Computed values

Within DFT-HSE06, $\mathrm{Si_{P}}$ (next to 1 Al and 3 Ga) in Al3 Ga2 N3 P2 (space group R3m, rhombohedral) (1 in 8) (remark: doubtful: it includes the strain energy of another functional's geometry) is found to have a substitution energy of 1.91 eV.
Within DFT-r2SCAN, GaFeN2 (space group P-4m2) (remark: doubtful: the cell and its end members may not have kept one structure) is found to have a GaN–FeN mixing energy (F$\bar{4}$3m endmembers as reference) of 321.0 meV atom⁻¹.
Within HSE12s, neutral $\mathrm{V_{Se}}$ in ordered Cd$_{0.25}$Zn$_{0.75}$S$_{0.75}$Se$_{0.25}$ (space group Pma2, orthorhombic) (32-atom cell) is found to have a calculated largest spacing between adjacent energy levels near the Fermi level of 2.751 eV and a calculated highest occupied to lowest unoccupied eigenvalue gap of 2.751 eV.
The (100) surface of Fe4 Ge2 Y1 (space group P4$_2$/mnm, tetragonal) (7.1 Å film) was studied in DFT-PBEsol, where its calculated band gap equals 0.00 eV.